Computed values

r²SCAN gives Mo<sub>2</sub>V<sub>13</sub> (P-1) a formation energy per atom of -0.1 eV per atom.

r²SCAN gives Au<sub>8</sub>Pd<sub>2</sub>Mg (Immm) a formation energy per atom of -0.2 eV per atom.

r²SCAN predicts that CsRbB<sub>2</sub>F<sub>8</sub> (R-3m) has a formation energy per atom of -3.3 eV per atom.

r²SCAN+rVV10 predicts that Au<sub>2</sub>GeTe<sub>3</sub> (Cmc2<sub>1</sub>) has a formation energy per atom of 0.0 eV per atom.

r²SCAN predicts that Ir<sub>3</sub>Tm<sub>5</sub> (P4/ncc) has a formation energy per atom of -1.0 eV per atom.

r²SCAN predicts that SnRhSm (P-62m) has a formation energy per atom of -0.9 eV per atom.

r²SCAN predicts that NASICON-type Zr<sub>2</sub>Na<sub>4</sub>Ge<sub>3</sub>O<sub>12</sub> has a formation energy per atom of -2.4 eV per atom.

r²SCAN gives Ti<sub>7</sub>Zr<sub>5</sub>O<sub>24</sub> (Pc) a formation energy per atom of -3.5 eV per atom.

r²SCAN gives ScNpS3 (Cmcm) a formation energy per atom of -2.2 eV per atom.

In experiments on GdCl3·6H2O (P2/c), the formation enthalpy is -2863 kJ/mol for GdCl3(H2O)6 (monoclinic). r²SCAN+rVV10 predicts that GdCl<sub>3</sub>·6H<sub>2</sub>O (P2/c) has a formation energy per atom of -1.4 eV per atom.

r²SCAN predicts that Ga<sub>2</sub>PtSr<sub>2</sub> (C2/m) has a formation energy per atom of -0.7 eV per atom.

r²SCAN+U predicts that Rb2CoO3 (Cmce) has a formation energy per atom of -1.4 eV per atom.

r²SCAN predicts that PtRh<sub>6</sub>Ni<sub>5</sub> (Cmmm) has a formation energy per atom of 0.0 eV per atom.

r²SCAN gives Ga<sub>4</sub>RhNi<sub>2</sub>Sr (R-3m) a formation energy per atom of -0.5 eV per atom.

r²SCAN predicts that Pd2Zn2In (P4/mbm) has a formation energy per atom of -0.4 eV per atom.

r²SCAN+U predicts that MoPuO<sub>6</sub> (P2<sub>1</sub>/c) has a formation energy per atom of -2.3 eV per atom.

r²SCAN gives Rh<sub>4</sub>TiSc<sub>3</sub> (P4/mmm) a formation energy per atom of -1.0 eV per atom.

r²SCAN gives Al<sub>2</sub>RuNi (Fm-3m) a formation energy per atom of -0.7 eV per atom.

r²SCAN predicts that Ga<sub>2</sub>Fe<sub>2</sub>ScC (P4/mmm) has a formation energy per atom of -0.2 eV per atom.

r²SCAN+rVV10 predicts that PaAcNa<sub>2</sub>Se<sub>4</sub> (P2/m) has a formation energy per atom of -1.7 eV per atom.

r²SCAN predicts that Sc2In3Al (Cmmm) has a formation energy per atom of -0.4 eV per atom.

r²SCAN predicts that CdSrRb<sub>2</sub>F<sub>6</sub> (Fm-3m) has a formation energy per atom of -3.2 eV per atom.

r²SCAN predicts that Nb<sub>2</sub>SnAuS<sub>4</sub> (P-3m1) has a formation energy per atom of -1.0 eV per atom.

r²SCAN+rVV10 gives C<sub>4</sub>H<sub>15</sub>NO<sub>12</sub>Si<sub>5</sub> (P2<sub>1</sub>) a formation energy per atom of -1.5 eV per atom.

r²SCAN predicts that Mg6InSn (P-6m2) has a formation energy per atom of -0.1 eV per atom.

r²SCAN+rVV10 gives NpZn<sub>2</sub>RbCl<sub>8</sub> (R-3) a formation energy per atom of -1.9 eV per atom.

r²SCAN+rVV10 predicts that Fr<sub>2</sub>NaCmCl<sub>6</sub> (Fm-3m) has a formation energy per atom of -2.5 eV per atom.

r²SCAN+rVV10 gives Cu<sub>2</sub>Pb<sub>3</sub>I<sub>8</sub> (C2/m) a formation energy per atom of -0.5 eV per atom.

r²SCAN gives Y2IrSi (P21/m) a formation energy per atom of -0.9 eV per atom.

r²SCAN+rVV10 gives NO<sub>2</sub>RhF<sub>6</sub> (P2/m) a formation energy per atom of -1.2 eV per atom.

r²SCAN predicts that Mg3Pd2Al9 (Immm) has a formation energy per atom of -0.2 eV per atom.

r²SCAN+U predicts that PuAgSr<sub>2</sub>O<sub>6</sub> (C2/m) has a formation energy per atom of -2.5 eV per atom.